First-principles data

Q: What does DFT (r2SCAN) give for the Ge$_{\mathrm{Al}}$ defect (site 1 of 2) in monoclinic Sc$_4$Al$_3$N$_7$ [C2/m] (substituted fraction x = 1/9)?
A: The lattice constant a is 13.51 Å, the lattice constant b is 3.030 Å, the lattice constant c is 7.504 Å, the mean distance from the doped site to its 6 nearest neighbours is 2.082 Å and the change in volume per atom is 0.198 %.

Q: What does DFT (r2SCAN) give for trigonal Ti$_2$TaMo$_3$ [P3m1]?
A: The density of states within about 0.2 eV of the Fermi level is 0.917 states/eV per atom.

Task: estimate the optPBE-vdW result for the Se$_{\mathrm{Te}}$ defect in cubic SnTe$_2$ [Pa$\bar{3}$] (substituted fraction x = 1/16) (remark: doubtful: it includes the strain energy of another functional's geometry).
Answer: substitution energy -0.05 eV

Q: What does DFT (r2SCAN) give for a (100) slab of tetragonal Ca$_4$GeS$_5$ [I4] (4.4-Å-thick slab)?
A: The mean distance to the nearest neighbour is 2.615 Å, the distance between the film's outermost nuclei is 4.112 Å and the shortest distance between two atoms is 2.202 Å.

Task: estimate the BEEF-vdW result for tetragonal CaCu$_2$P$_2$ [I4/mmm].
Answer: density of states within about 0.4 eV of the Fermi level 0.285 states/eV per atom

Q: What does SCAN+rVV10 give for hexagonal Zn$_2$Mo$_3$O$_8$ [P6$_3$mc] (remark: doubtful: it includes the strain energy of another functional's geometry)?
A: The energy of formation is -2.00 eV per atom.

Task: estimate the hybrid DFT (HSE06) result for the (111) surface of Cu3Sn [Pm-3m] (6.6 Å film) (remark: doubtful).
Answer: work function 4.52 eV

Q: What does PET-OMat-S (machine-learned potential) give for the Vac$_{\mathrm{N}}$[0] defect (next to 1 Ga and 3 In) in hexagonal InGaAlN$_3$ [P6$_3$mc] (48-atom host supercell, chemical potentials taken from the elemental phases)?
A: The defect formation energy is 0.71 eV.

Q: What does PET-OMAD-S (machine-learned potential) give for a (11$\bar{2}$0) slab of hexagonal CsScS$_2$ [P6$_3$/mmc] (3.8-Å-thick slab)?
A: The surface energy is 0.27 J/m².

Task: estimate the r2SCAN+D3(BJ)+SOC result for a (001) slab of monoclinic CsAuSe$_2$S [C2/c] (3.5-Å-thick slab) (remark: doubtful: it includes the strain energy of another functional's geometry).
Answer: surface energy 0.19 J/m²

Q: What does DFT (PBEsol) give for the Ni$_{\mathrm{Co}}$ defect (site 2 of 2) in orthorhombic LaYCo$_4$ [Pmmm] (substituted fraction x = 1/16)?
A: The density of states within about 0.4 eV of the Fermi level is 1.012 states/eV per atom, the spin polarisation near the Fermi level is -46.70 %, the net spin moment of the cell is 9.558 μB and the largest spin moment on one atom is 0.826 μB.

Q: What does DFT (r2SCAN) give for Pt substituting for Au in L12 AuCu3 [Pm-3m] (1 in 8) (remark: doubtful)?
A: The substitution energy is -0.68 eV.

Q: What does hybrid DFT (HSE06) give for ZnHgIn8Sb8Se2 [Cm]?
A: The calculated band gap is 0.24 eV.

Task: estimate the DFT (r2SCAN) result for a (001) slab of monoclinic Pd$_4$Cu$_3$In$_2$ [C2/m] (15.9-Å-thick slab).
Answer: mean distance to the nearest neighbour 2.619 Å, distance between the film's outermost nuclei 14.69 Å and shortest distance between two atoms 2.479 Å

Q: What does r2SCAN+SOC give for a (100) slab of monoclinic V$_3$PtN [C2/m] (8.8-Å-thick slab)?
A: The work function is 4.87 eV.

Q: What does DFT (r2SCAN) give for the Vac$_{\mathrm{Al}}$[0] defect (14-fold site) in tetragonal MnCu$_3$Al$_4$ [P4/mmm] (32-atom supercell)?
A: The density of states within about 0.4 eV of the Fermi level is 0.290 states/eV per atom, the spin polarisation near the Fermi level is -8.93 %, the net spin moment of the cell is 12.24 μB and the largest spin moment on one atom is 3.252 μB.

Task: estimate the r2SCAN+SOC result for a (110) slab of Heusler ScCu$_2$Ga [Fm$\bar{3}$m] (4.3-Å-thick slab).
Answer: surface energy 1.42 J/m²

Task: estimate the optPBE-vdW result for the Vac$_{\mathrm{Sb}}$[0] defect (site 4 of 4) in triclinic ordered GaAs$_{0.5}$Sb$_{0.5}$ [P1] (48-atom host supercell, chemical potentials taken from the elemental phases) (remark: doubtful: it includes the strain energy of another functional's geometry).
Answer: defect formation energy 1.38 eV

Task: estimate the rMS-RPBEl result for monoclinic ordered BiSe$_{1.75}$S$_{0.25}$ [Cm] (remark: doubtful: it includes the strain energy of another functional's geometry).
Answer: energy of mixing from BiSe2 and BiS2 in the C2/m structure 0.830 meV/atom

Task: estimate the TM result for the Vac$_{\mathrm{Sb}}$[0] defect (site 1 of 3) in monoclinic ordered Ga$_{0.25}$Al$_{0.75}$As$_{0.625}$Sb$_{0.375}$ [Cm] (48-atom supercell).
Answer: largest spin moment on one atom 0.049 μB

Task: estimate the DFT (r2SCAN) result for a (100) slab of tetragonal SrBe$_2$N$_2$ [I4/mcm] (11.2-Å-thick slab).
Answer: surface energy 2.25 J/m²

Task: estimate the PBEsol+DMFT result for tetragonal Cs$_3$FeBr$_5$ [I4/mcm].
Answer: largest lasting moment of a d shell in the paramagnet 3.871 μB and largest instantaneous moment of a d shell 3.889 μB

Task: estimate the MS-B86bl result for PdCoIn4 [P4/mmm].
Answer: density of states within about 0.4 eV of the Fermi level 0.590 states/eV per atom

Q: What does DFT (r2SCAN) give for the Pb$_{\mathrm{Bi}}$ defect in cubic PtPdAuBi [F$\bar{4}$3m] (substituted fraction x = 1/8) (remark: doubtful)?
A: The density of states within about 0.4 eV of the Fermi level is 0.361 states/eV per atom.

Task: estimate the PET-OMat-S (machine-learned potential) result for a (110) slab of L21 VNi$_2$Ga (8.1-Å-thick slab).
Answer: surface energy 1.76 J/m²

Q: What does DFT (PBEsol) give for the Hf$_{\mathrm{Zr}}$[0] defect in hexagonal HfZrCTe [P6$_3$mc] (32-atom host supercell, chemical potentials taken from the elemental phases)?
A: The defect formation energy is 0.21 eV.

Q: What does r2SCAN+D4+SOC give for tetragonal RbCuF$_3$ [P4/mbm]?
A: The density of states within about 0.4 eV of the Fermi level is 0.290 states/eV per atom.

Task: estimate the BEEF-vdW result for the Vac$_{\mathrm{Ga}}$[0] defect in tetragonal CaNi$_2$Ga$_2$ [I4/mmm] (25-atom host supercell, chemical potentials taken from the elemental phases) (remark: doubtful: it includes the strain energy of another functional's geometry).
Answer: defect formation energy 1.51 eV

Task: estimate the rVV10 result for Bi substituting for Sn in TlSnCl3 [P-1] (1 in 6).
Answer: net spin moment of the cell 1 μB and largest spin moment on one atom 0.310 μB

Q: What does hybrid DFT (HSE06) give for the (010) surface of Sr5Ca [Pmmn] (6.2 Å film)?
A: The work function is 2.61 eV.

Q: What does DFT (r2SCAN) give for a neutral H interstitial in NbW6Mo5 [Immm] (24-atom cell, from the pure elements)?
A: The defect formation energy is 0.51 eV.

Task: estimate the DFT (r2SCAN) result for a (001) slab of cubic Au$_4$Al [P2$_1$3] (10.4-Å-thick slab).
Answer: work function 4.82 eV